formula  symmetry  case  functional  remark  isotropic ²⁵Mg hyperfine coupling a [MHz]  axial ²⁵Mg hyperfine coupling b (A∥ = a + 2b) [MHz]
hafnium zirconate  Pc  Mg-for-Hf substitution complexed with a Ta-for-Hf substitution (MgHf–TaHf), polar orthorhombic phase, Hf and Zr in alternate (001) planes, charge 0, spin 1/2, about C1 symmetry, nucleus: Mg with 6 O at 2.08 to 2.29 Å, part of the defect, 2.1 Å from the atom with the most spin  DD-PBE0 on HSE06 geometries  the isotropic part lacks core polarization  2.70  -0.25
gallium mononitride  -  Mg-for-Ga substitution complexed with a Mn-for-Ga substitution (MgGa–MnGa), charge -1, spin 2, about Cs symmetry, nucleus: Mg with 4 N at 2.03 to 2.09 Å, part of the defect, 3.13 Å from the atom with the most spin  r²SCAN on HSE06 geometries  the isotropic part lacks core polarization  -0.48  -0.15
bixbyite diindium trioxide  Ia3̄  Ge-for-In substitution complexed with a Mg-for-In substitution (GeIn–MgIn), charge +1, spin 1/2, on the In site with 6 O at a mean 2.18 Å and the In site with 6 O at a mean 2.19 Å, about C1 symmetry, nucleus: Mg with 6 O at 2.09 to 2.28 Å, part of the defect, 2.12 Å from the atom with the most spin  HSE06  a lower, rearranged state exists; the isotropic part lacks core polarization  3.77  -0.24
magnesium monoxide  -  Fe-for-Mg substitution (FeMg), charge 0, spin 2, about C2h symmetry, nucleus: Mg with 6 O at 2.09 to 2.10 Å, 4.22 Å from the atom with the most spin, mean of 2 alike  PBEsol on HSE06 geometries  the isotropic part lacks core polarization  -0.65  -0.11
4H-carborundum  -  Al-for-Si substitution complexed with a Mg-for-Si substitution (AlSi–MgSi), 4H polytype, charge 0, spin 3/2, on the hexagonal site of Si and the quasi-cubic site of Si, about Cs symmetry, nucleus: Mg with 4 C at 2.10 to 2.13 Å, part of the defect, 2.1 Å from the atom with the most spin  DD-PBE0 on HSE06 geometries  the isotropic part lacks core polarization  7.40  -0.38